PBEsol run on Ag2CuIn (space group P3m1), (11-20) surface, 6.0 Å film (remark: doubtful) finished: density of states within about 0.2 eV of the Fermi level = 0.404 states/eV per atom
PBE run on body-centered cubic Au, (111) facet, 3.7 Å slab finished: density of states within about 0.2 eV of the Fermi level = 0.363 states/eV per atom